Calculated properties

B2 TiZn, biaxially strained by -0.8% in the (001) plane by PET-MAD-S 1.6 (machine-learned potential) -> volume per atom 15.3 Å^3/atom